bare Ru(0001), reaction TiCl4 → TiCl3* + Cl* at a full inhibitor layer of butanethiol (bound by BuSH → C4H9S* + ½ H2; 5.7 per nm²), less one molecule per cell,, 1.57 nm² cell, gas at 10 Pa | transition-state theory on optB88-vdW//r²SCAN+rVV10 (remark: not checked against measurements; each molecule is taken to wait as the bound ion; from a constrained structure, not a true saddle; the adsorbed precursor is ionized, so this holds only at about one per cell; the inhibitors move aside, over an unknown barrier; the product can fall back, so it assumes a further step that takes 1 s; the top may be a constrained point on the way into the layer; with estimated vibrations) | log10 of the net rate per site in s⁻¹ at 150 °C, ignoring competing reactions: -4.5 | log10 of the net rate per site in s⁻¹ at 250 °C, ignoring competing reactions: -6.0 | log10 of the net rate per site in s⁻¹ at 350 °C, ignoring competing reactions: -7.0
clean W(110) vs. amorphous SiO2 with 4.1 OH/nm², initial uptake of (2,4-dimethylpentadienyl)(ethylcyclopentadienyl)ruthenium with no inhibitor, partial pressure of the precursor: 10 Pa | transition-state theory on rev-vdW-DF2//r²SCAN+rVV10 (no better than guessing on published processes) (remark: this method missed its lab check on sticking probabilities; first steps on ideal surfaces, not a film's selectivity; one patch of a glass that a learned potential made; the limits are for a further step that takes 1 s or no time; the slab has a lower form; this approach missed its lab check on selectivity; uptake on SiO2 is rough; uptake on W(110) may be too high) | lower limit of log10 of the uptake-rate ratio W(110)/SiO2 at 150 °C: 0.1 | upper limit of log10(R_W(110)/R_SiO2) for uptake at 150 °C: 9.6
hexagonal La2O3 (P-3m1), selenium incorporated on the oxygen sublattice, at the 1a Wyckoff position with 6 La + 6 O neighbours, average distance 2.94 Å | DD-RSH-CAM (remark: not converged with the cell's size) | ZPL energy for hole capture by the -1 charge state: 5.63 eV | dFC (hole capture, initial charge state -1): 0.99 eV | ⟨ħω⟩ (h⁺ capture, initial q = -1): 53 meV | lower-bound Huang-Rhys factor for capture of a hole by the defect with charge -1: 18.6 | classical NMP hole-capture barrier (initial charge state -1): 5.41 eV | peak photon energy emitted if hole capture by the -1 charge state is radiative: 4.64 eV
H atom transfer from adsorbed Si3H8 to the Si-terminated CoSi2(111) surface, leaving SiH3SiH2SiH2* | harmonic transition-state theory on RPBE//rev-vdW-DF2 (remark: the saddle is mainly another motion than the bond's breaking) | log10 γ at 300 °C, γ = reaction probability per gas-surface collision: -9.8
ZnSe (F-43m), intrinsic stacking fault on (111) | PBEsol on r²SCAN geometries | potential energy offset for electrons across the fault, cation-face side minus anion-face side: 0.008 eV
the reaction CH3C(CH)NCCHN* → CH3C(C)NCCHN* + H* on Al/Co-terminated CoAl(110) | rev-vdW-DF2 (remark: not checked against measurements) | reaction energy relative to isolated adsorbed species, without coadsorbate interactions: -0.30 eV
Br atom loss from gaseous SF2Br to form SF2 | B2GP-PLYP-D3(BJ)//ωB97X-D3(BJ) (remark: not checked against measurements) | D_0: 0.54 eV
a free-standing (110) film of 6 cation layers cut from tetragonal (P42/nmc) ZrO2, indexed on a 3.6 × 3.6 × 5.2 Å cell, with 1 NH3 taken up on each face per 26 Å² cell | HSE06 on r²SCAN+rVV10 geometries (remark: not checked against measurements; it may have no barrier to the lower form; sensitive to the arrangement of H; only metastable) | absolute electrostatic potential energy difference between the vacuum regions on either side of the slab: 0.06 eV | ionization potential change ΔI compared with the bare slab (bulk valence band top to vacuum level, both faces averaged): -1.43 eV
zincblende GaAs (F-43m), iridium incorporated on the gallium sublattice, atoms exchanged with reservoirs of the pure elements | r²SCAN with HSE06 band edges (remark: not checked against measurements) | formation energy ΔEf with the Fermi level at the center of the bandgap: 2.34 eV | equilibrium charge state for a mid-gap Fermi level: 0.00 e
Si–Rb pair (neutral atoms, isolated), most stable electronic state found within the spin-unrestricted approach | scalar-relativistic r²SCAN | twice the total spin projection (2S_z) at 0.2 Å: 1 | twice the total spin projection (2S_z) at 0.25 Å: 3 | twice the total spin projection (2S_z) at 0.3 Å: 3 | twice the total spin projection (2S_z) at 0.35 Å: 3 | twice the total spin projection (2S_z) at 0.4 Å: 3 | twice the total spin projection (2S_z) at 0.45 Å: 3
lone Co adatom on the Mn-alloyed Cu(100) surface, with Mn in 25% of top-layer sites | transition-state theory on r²SCAN+rVV10 with PBEsol's prefactor (remark: not checked against measurements; the added element's arrangement is assumed; the prefactor is assumed, and may be tenfold off) | surface exchange rate per path for the adatom at 25 °C: 0.00010 s⁻¹ | surface exchange rate per path for the adatom at 100 °C: 0.23 s⁻¹ | surface exchange rate per path for the adatom at 250 °C: 1500 s⁻¹ | surface exchange rate per path for the adatom at 400 °C: 190000 s⁻¹
Nb (Im-3m), O migration by the interstitial mechanism, path: the lowest for long-range travel | DFT (r2SCAN) (remark: an unconfirmed saddle) | Em: 1.11 eV
Mg5Tl2 (Ibam), relaxed using the r2SCAN functional, c the shortest axis and b the longest | r²SCAN with spin–orbit coupling + Boltzmann transport with a constant mean free path (remark: not checked against measurements) | transverse orbital magnetoresistance Δρ/ρ at Bλ = 100 T nm (averaged over three axes): 3.5 % | transverse orbital magnetoresistance Δρ/ρ at Bλ = 1000 T nm (averaged over three axes): 72 % | ordinary (orbital) longitudinal magnetoresistance averaged over three axes at a field–mean-free-path product of 100 T nm: 1.3 % | ordinary (orbital) longitudinal magnetoresistance averaged over three axes at a field–mean-free-path product of 1000 T nm: 21 %
Ir (Fm-3m), free-standing 1.09 nm thick (110) film, thickness: 8 atomic layers, adsorbate: N (ordered, top side only), coverage: 9.5 atoms/nm² | DFT (r2SCAN) (remark: the adsorbed layer is unstable against desorbing as molecules) | relaxed interlayer distance between layers 1 and 2 from the top: 1.562 Å | relaxed interlayer distance between layers 2 and 3 from the top: 1.427 Å | relaxed interlayer distance between layers 3 and 4 from the top: 1.332 Å
amorphous In-Ga-Zn oxide (In:Ga:Zn = 3:1:1), O atom (bonded to 2 Ga and 1 Zn at 1.85 to 1.95 Å), defect-free, quenched sample 4 | LAK on r²SCAN geometries (remark: such values missed their lab check; a learned potential made the glass) | C_Q(¹⁷O): 3.84 MHz
nonstoichiometric wurtzite-type ZnO in which 6.25% of the oxygen positions are left empty and uncompensated, Zn48O45 cell at zero stress, most favorable ferroelectric switching path found without constraints in 48 formula units | r²SCAN+rVV10 | transition-state cell volume normalised by the number of cation sites: 23.13 Å³ | c/a ratio at the transition state: 1.600 | computed band gap (at the transition state): 2.12 eV